Calculated properties

formula	symmetry	system	functional	result
hexagonal elemental tin (Sn)	P6₃/mmc	(0001) surface, 3.8 Å film, hydrogen-capped	LDA	CBM depth below vacuum 4.22 eV
CsPbBrCl₂ perovskite	P4/mmm	-	PET-OMAD-S (machine-learned potential)	E_f -1.49 eV atom⁻¹
monoclinic AlBP₂ (010) surface	Cm	6.6 Å film	PBEsol	ionization potential (IP) 5.25 eV
hexagonal ZrNbN₂	P6̄m2	-	r2SCAN	average volume per atom 11.3 A^3/atom